## Fe₄SnAs₁₂ (No. 204)
r²SCAN results
avg. Bader vol. (Fe): 11.2 Å^3
avg. Bader vol. (Sn): 20.4 Å^3
avg. Bader vol. (As): 19.0 Å^3

## GaTeSe₂ (No. 1)
r2SCAN+rVV10 results
avg. Bader vol. (Ga): 15.3 Å^3
avg. Bader vol. (Te): 31.7 Å^3
avg. Bader vol. (Se): 33.0 Å^3

## ivsite (Na₃(HSO₄)(SO₄))
r²SCAN results
avg. Bader vol. (Na): 8.6 Å^3
avg. Bader vol. (H): 1.1 Å^3
avg. Bader vol. (S): 3.6 Å^3
avg. Bader vol. (O): 17.3 Å^3

## KZrS₂F (No. 11)
r²SCAN results
avg. Bader vol. (K): 20.7 Å^3
avg. Bader vol. (Zr): 12.0 Å^3
avg. Bader vol. (S): 32.7 Å^3
avg. Bader vol. (F): 17.0 Å^3

## Sr₃CaV₄O₁₂ (No. 10)
r2SCAN+U results
avg. Bader vol. (Sr): 15.0 Å^3
avg. Bader vol. (Ca): 11.8 Å^3
avg. Bader vol. (V): 6.7 Å^3
avg. Bader vol. (O): 12.0 Å^3

## ordered ScIn₀.₅Ga₀.₅ (No. 123)
r²SCAN results
avg. Bader vol. (Sc): 13.1 Å^3
avg. Bader vol. (In): 29.6 Å^3
avg. Bader vol. (Ga): 25.9 Å^3

## C11H11N5O7 (P-1)
r2SCAN+rVV10 results
avg. Bader vol. (C): 8.9 Å^3
avg. Bader vol. (H): 5.7 Å^3
avg. Bader vol. (O): 16.1 Å^3
avg. Bader vol. (N): 8.6 Å^3

## Ca₂Ni₂GaC (No. 71)
r²SCAN results
avg. Bader vol. (Ca): 14.3 Å^3
avg. Bader vol. (Ni): 19.6 Å^3
avg. Bader vol. (Ga): 23.0 Å^3
avg. Bader vol. (C): 16.0 Å^3

## La₂MnRh₂ (No. 71)
r²SCAN results
avg. Bader vol. (La): 22.5 Å^3
avg. Bader vol. (Mn): 17.6 Å^3
avg. Bader vol. (Rh): 24.3 Å^3

## Sc₃Rh₃Ga₈ (No. 71)
r²SCAN results
avg. Bader vol. (Sc): 11.9 Å^3
avg. Bader vol. (Rh): 19.1 Å^3
avg. Bader vol. (Ga): 17.6 Å^3

## MnSn₂S₃ (No. 62)
r2SCAN+rVV10 results
avg. Bader vol. (Mn): 13.2 Å^3
avg. Bader vol. (Sn): 24.1 Å^3
avg. Bader vol. (S): 27.5 Å^3

## C24H24CuN6O8S2 (P-1)
r2SCAN+rVV10 results
avg. Bader vol. (N): 13.3 Å^3
avg. Bader vol. (H): 4.5 Å^3
avg. Bader vol. (Cu): 9.7 Å^3
avg. Bader vol. (C): 10.1 Å^3
avg. Bader vol. (O): 16.3 Å^3
avg. Bader vol. (S): 5.1 Å^3